Computed values

| Formula | System | Method | Result |
|---|---|---|---|
| Ru(0001), with a quarter layer of O in hcp hollows (2×2) | recoil ejection of O from the surface, θ = 25° from the outward normal, φ random over open azimuths, highest atom O with 3 O-Ru surface bonds, ER = 7.612 eV, 1.01 nm² cell, T = 0 K, one trajectory | r2SCAN molecular dynamics | kinetic energy of the O along the normal (at 6.8 fs) 4.74 eV; kinetic energy of the O along the normal (at 13.69 fs) 2.71 eV; kinetic energy of the O along the normal (at 25.16 fs) 1.29 eV; kinetic energy of the O along the normal (at 38.81 fs) 0.69 eV; kinetic energy of the O along the normal (at 59.79 fs) 0.41 eV |
| hydroxylated monoclinic HfO2(-111), with 2.3 terminal OH and 2.3 bridging OH per nm² | recoil ejection of O from the surface, kick along the outward normal to the O atom, which has 3 O-Hf bonds to the surface and lies 1.75 Å below the highest atom, 1.31 nm² cell at 0 K, one trajectory after a recoil of 10.97 eV | r2SCAN molecular dynamics | kinetic energy of the O along the normal (at 4.77 fs) 9.73 eV; kinetic energy of the O along the normal (at 10.07 fs) 7.00 eV; kinetic energy of the O along the normal (at 15.37 fs) 4.65 eV; kinetic energy of the O along the normal (at 23.38 fs) 2.86 eV; kinetic energy of the O along the normal (at 32.38 fs) 2.18 eV; kinetic energy of the O along the normal (at 42.88 fs) 1.68 eV |